{"compound": "Ti₀.₈₄Te₀.₁₆Ox glass", "method": "r²SCAN+rVV10", "remark": "a learned potential made the glass; this method failed its lab check; its conductivities tend to be low", "thermal conductivity at 300 K from Allen-Feldman theory [W/mK]": 1.02, "thermal diffusivity κ/(ρc) at 300 K [mm²/s]": 0.410}
{"compound": "amorphous In37Mg27Sn19W17 oxide", "method": "r²SCAN+rVV10", "remark": "a learned potential made the glass; this method failed its lab check; its conductivities tend to be low", "thermal conductivity at 300 K from Allen-Feldman theory [W/mK]": 0.731, "thermal diffusivity κ/(ρc) at 300 K [mm²/s]": 0.296}
{"compound": "amorphous Si88Zr12 oxynitride with 78% N", "method": "r²SCAN+rVV10", "remark": "a learned potential made the glass; this method failed its lab check; its conductivities tend to be low", "thermal conductivity at 300 K from Allen-Feldman theory [W/mK]": 1.16, "thermal diffusivity κ/(ρc) at 300 K [mm²/s]": 0.554}
{"compound": "boron-carbon-nitrogen-hydrogen glass (49 at.% B, 24 at.% C, 10 at.% N and 17 at.% H, 2.634 g/cc)", "method": "r²SCAN+rVV10", "remark": "a learned potential made the glass; the glass is under strong stress; this method failed its lab check; its conductivities tend to be low", "thermal conductivity at 300 K from Allen-Feldman theory [W/mK]": 1.77, "thermal diffusivity κ/(ρc) at 300 K [mm²/s]": 0.703}
{"compound": "amorphous Al59Y29Hf12 oxide", "method": "r²SCAN+rVV10", "remark": "a learned potential made the glass; this method failed its lab check; its conductivities tend to be low", "thermal conductivity at 300 K from Allen-Feldman theory [W/mK]": 0.976, "thermal diffusivity κ/(ρc) at 300 K [mm²/s]": 0.407}
{"compound": "Si₀.₆₁Bi₀.₃₉O₁.₈ glass", "method": "r²SCAN+rVV10", "remark": "a learned potential made the glass; this method failed its lab check; its conductivities tend to be low", "thermal conductivity at 300 K from Allen-Feldman theory [W/mK]": 0.478, "thermal diffusivity κ/(ρc) at 300 K [mm²/s]": 0.258}
{"compound": "Zn₀.₅₈Ge₀.₂₂In₀.₁₄Sn₀.₀₆O₁.₃₅ glass", "method": "r²SCAN+rVV10", "remark": "a learned potential made the glass; this method failed its lab check; its conductivities tend to be low", "thermal conductivity at 300 K from Allen-Feldman theory [W/mK]": 0.719, "thermal diffusivity κ/(ρc) at 300 K [mm²/s]": 0.282}
{"compound": "amorphous Si53N30H17 at 2.178 g/cm³", "method": "r²SCAN+rVV10", "remark": "a learned potential made the glass; this method failed its lab check; its conductivities tend to be low", "thermal conductivity at 300 K from Allen-Feldman theory [W/mK]": 0.701, "thermal diffusivity κ/(ρc) at 300 K [mm²/s]": 0.415}
{"compound": "Te₀.₆₂Sb₀.₂₉Ge₀.₀₉ glass", "method": "r²SCAN+rVV10", "remark": "a learned potential made the glass; this method failed its lab check; its conductivities tend to be low", "thermal conductivity at 300 K from Allen-Feldman theory [W/mK]": 0.156, "thermal diffusivity κ/(ρc) at 300 K [mm²/s]": 0.135}
{"compound": "Al₀.₄₆Hf₀.₃₂Si₀.₂₂O₁.₇₇ glass", "method": "r²SCAN+rVV10", "remark": "a learned potential made the glass; this method failed its lab check; its conductivities tend to be low", "thermal conductivity at 300 K from Allen-Feldman theory [W/mK]": 0.819, "thermal diffusivity κ/(ρc) at 300 K [mm²/s]": 0.356}
{"compound": "silicon aluminum oxynitride glass (Al/(Si+Al) = 0.31, N/(N+O) = 0.5)", "method": "r²SCAN+rVV10", "remark": "a learned potential made the glass; this method failed its lab check; its conductivities tend to be low", "thermal conductivity at 300 K from Allen-Feldman theory [W/mK]": 1.28, "thermal diffusivity κ/(ρc) at 300 K [mm²/s]": 0.595}
{"compound": "boron-carbon-hydrogen glass (10 at.% B, 76 at.% C and 14 at.% H, 1.926 g/cc)", "method": "r²SCAN+rVV10", "remark": "a learned potential made the glass; this method failed its lab check; its conductivities tend to be low", "thermal conductivity at 300 K from Allen-Feldman theory [W/mK]": 1.57, "thermal diffusivity κ/(ρc) at 300 K [mm²/s]": 0.942}
{"compound": "Te₀.₃₁Ge₀.₂₉Si₀.₂₄Se₀.₁₆ glass", "method": "r²SCAN+rVV10", "remark": "a learned potential made the glass; this method failed its lab check; its conductivities tend to be low", "thermal conductivity at 300 K from Allen-Feldman theory [W/mK]": 0.163, "thermal diffusivity κ/(ρc) at 300 K [mm²/s]": 0.123}
{"compound": "boron-carbon-hydrogen glass (45 at.% B, 37 at.% C and 18 at.% H, 2.397 g/cc)", "method": "r²SCAN+rVV10", "remark": "a learned potential made the glass; the glass is under strong stress; this method failed its lab check; its conductivities tend to be low", "thermal conductivity at 300 K from Allen-Feldman theory [W/mK]": 1.62, "thermal diffusivity κ/(ρc) at 300 K [mm²/s]": 0.667}
{"compound": "Ge₀.₃₂Si₀.₂₆Ti₀.₂₂Ta₀.₂O₂.₁ glass", "method": "r²SCAN+rVV10", "remark": "a learned potential made the glass; this method failed its lab check; its conductivities tend to be low", "thermal conductivity at 300 K from Allen-Feldman theory [W/mK]": 0.674, "thermal diffusivity κ/(ρc) at 300 K [mm²/s]": 0.336}
{"compound": "silicon-carbon-hydrogen glass (46 at.% Si, 47 at.% C and 7 at.% H, 2.672 g/cc)", "method": "r²SCAN+rVV10", "remark": "a learned potential made the glass; this method failed its lab check; its conductivities tend to be low", "thermal conductivity at 300 K from Allen-Feldman theory [W/mK]": 1.29, "thermal diffusivity κ/(ρc) at 300 K [mm²/s]": 0.631}
{"compound": "amorphous Ge5Te55Se40", "method": "r²SCAN+rVV10", "remark": "a learned potential made the glass; this method failed its lab check; its conductivities tend to be low", "thermal conductivity at 300 K from Allen-Feldman theory [W/mK]": 0.132, "thermal diffusivity κ/(ρc) at 300 K [mm²/s]": 0.110}
{"compound": "Hf₀.₄₂Si₀.₃₄Al₀.₂₄O₁.₈₈ glass", "method": "r²SCAN+rVV10", "remark": "a learned potential made the glass; this method failed its lab check; its conductivities tend to be low", "thermal conductivity at 300 K from Allen-Feldman theory [W/mK]": 0.706, "thermal diffusivity κ/(ρc) at 300 K [mm²/s]": 0.321}
{"compound": "amorphous Nb35Al7Te58 oxide", "method": "r²SCAN+rVV10", "remark": "a learned potential made the glass; this method failed its lab check; its conductivities tend to be low", "thermal conductivity at 300 K from Allen-Feldman theory [W/mK]": 0.589, "thermal diffusivity κ/(ρc) at 300 K [mm²/s]": 0.285}
{"compound": "Hf₀.₆₂Ta₀.₃₈O₂.₁₉ glass", "method": "r²SCAN+rVV10", "remark": "a learned potential made the glass; this method failed its lab check; its conductivities tend to be low", "thermal conductivity at 300 K from Allen-Feldman theory [W/mK]": 0.805, "thermal diffusivity κ/(ρc) at 300 K [mm²/s]": 0.327}
{"compound": "amorphous Si48H28C18N6 at 1.951 g/cm³", "method": "r²SCAN+rVV10", "remark": "a learned potential made the glass; the alloy has partly unmixed; this method failed its lab check; its conductivities tend to be low", "thermal conductivity at 300 K from Allen-Feldman theory [W/mK]": 0.518, "thermal diffusivity κ/(ρc) at 300 K [mm²/s]": 0.311}
{"compound": "amorphous Si21Sb13Te66", "method": "r²SCAN+rVV10", "remark": "a learned potential made the glass; this method failed its lab check; its conductivities tend to be low", "thermal conductivity at 300 K from Allen-Feldman theory [W/mK]": 0.120, "thermal diffusivity κ/(ρc) at 300 K [mm²/s]": 0.110}
{"compound": "Ta₀.₃₈Al₀.₃₆Ti₀.₂₆O₂.₀₁ glass", "method": "r²SCAN+rVV10", "remark": "a learned potential made the glass; this method failed its lab check; its conductivities tend to be low", "thermal conductivity at 300 K from Allen-Feldman theory [W/mK]": 0.855, "thermal diffusivity κ/(ρc) at 300 K [mm²/s]": 0.365}
{"compound": "silicon-nitrogen-hydrogen glass (84 at.% Si, 8 at.% N and 8 at.% H, 2.337 g/cc)", "method": "r²SCAN+rVV10", "remark": "a learned potential made the glass; this method failed its lab check; its conductivities tend to be low", "thermal conductivity at 300 K from Allen-Feldman theory [W/mK]": 0.724, "thermal diffusivity κ/(ρc) at 300 K [mm²/s]": 0.413}